Computed values

| formula | case | theory | remark | log10 of the number of barrier crossings per second per free site from the gas at 1 Torr and 100 °C | log10 of the number of barrier crossings per second per free site from the gas at 1 Torr and 200 °C | log10 of the number of barrier crossings per second per free site from the gas at 1 Torr and 300 °C | log10 of the number of barrier crossings per second per free site from the gas at 1 Torr and 400 °C | log_10 k(100 °C) for barrier crossing by the adsorbed reactant (k in s⁻¹) | log_10 k(200 °C) for barrier crossing by the adsorbed reactant (k in s⁻¹) |
|---|---|---|---|---|---|---|---|---|---|
| α-cristobalite SiO2(101) with 4.9 single silanols per nm² | reaction O-AlMeCl* + H2O2 → O-AlCl(OMe)* + H2O (oxidant's insertion; following O-H* + AlMe2Cl → O-AlMeCl* + CH4; the grafted Al is bonded to one O and one OH of the surface), 1.63 nm² cell | transition-state theory on rev-vdW-DF2//r²SCAN+rVV10 | not checked against measurements; a higher saddle may lie on the way | -1.8 | -1.2 | -0.7 | -0.4 | -0.8 | 2.1 |